First-principles data

Fe2PdAl2B2 in Cmmm was studied in GGA-PBEsol, where its a-axis length equals 2.878 Å, its unit cell dimension b equals 17.90 Å and its c lattice constant equals 2.812 Å. Within HSE, Sn_Bi (site 2 of 2) in Bi2O6SrZr in R3, No. 146 (site fraction 1/8) is found to have an a-axis length of 6.013 Å, a c lattice constant of 15.31 Å, an average of the 6 shortest interatomic distances from the doping site of 2.370 Å and a lattice volume change on a per-atom basis of -1.396 %. PdPtSn in P-62m was studied in r²SCAN, where its a-axis length equals 7.292 Å and its c lattice constant equals 3.396 Å. Cl substituting for Br (4-fold site) in CsAg2Br3 in Cmcm (1 in 12) was studied in r²SCAN, where its a-axis length equals 10.58 Å, its unit cell dimension b equals 13.47 Å, its c lattice constant equals 5.807 Å, its average of the 4 shortest interatomic distances from the doping site equals 2.742 Å and its lattice volume change on a per-atom basis equals -0.881 %. Br substituting for As (6-fold site) in WAs2 in C2/m (4.17% Br) was studied in r²SCAN, where its a-axis length equals 9.159 Å, its unit cell dimension b equals 3.381 Å, its c lattice constant equals 7.649 Å, its average of the 6 shortest interatomic distances from the doping site equals 2.745 Å and its lattice volume change on a per-atom basis equals 1.390 %. Within GGA-PBEsol, Eu substituting for Sr in Sr2RhPt3Si4 in P-4m2 (1 in 8) is found to have an a-axis length of 4.174 Å, a c lattice constant of 10.10 Å, an average of the 16 shortest interatomic distances from the doping site of 3.223 Å and a lattice volume change on a per-atom basis of -0.454 %. Cd_Sn (site 1 of 3) in AgBa2Pt3Sn4 in P-4m2, No. 115 (site fraction 1/16) was studied in r²SCAN, where its a-axis length equals 4.774 Å, its c lattice constant equals 10.82 Å, its average of the 4 shortest interatomic distances from the doping site equals 2.811 Å and its lattice volume change on a per-atom basis equals -0.013 %. Within HSE, Br2Cl4Cs2Zr in C2/m, No. 12 is found to have an a-axis length of 13.11 Å, a unit cell dimension b of 7.541 Å, a c lattice constant of 6.394 Å, a density of 3.462 g/cm3, an avg. NN distance rNN of 2.789 Å and an angle β between the conventional lattice vectors a and c of 89.35 degrees. ordered Sc0.4In0.4Ga0.2N in R3m, No. 160 was studied in r²SCAN, where its a-axis length equals 3.204 Å and its c lattice constant equals 38.94 Å. Ir substituting for Si in Si2CN4 in Aea2 (1 in 8) was studied in HSE, where its a-axis length equals 7.121 Å, its unit cell dimension b equals 5.580 Å, its c lattice constant equals 4.876 Å, its average of the 4 shortest interatomic distances from the doping site equals 1.968 Å and its lattice volume change on a per-atom basis equals -0.155 %. Within GGA-PBEsol, InK2NaP2 in C2/c, No. 15 is found to have an a-axis length of 9.314 Å, a unit cell dimension b of 14.85 Å and a c lattice constant of 6.583 Å. Within rVV10, MoSe4V in Pmma, No. 51 is found to have an a-axis length of 12.86 Å, a unit cell dimension b of 3.358 Å and a c lattice constant of 5.854 Å.